Computed values

compound; symmetry; theory; largest spin moment within a sphere without the 4f moments of Er [μB]; best other order less best altermagnet [meV per magnetic atom]
Er2EuS4; Pnma; DFT-r2SCAN; 6.84; -0.4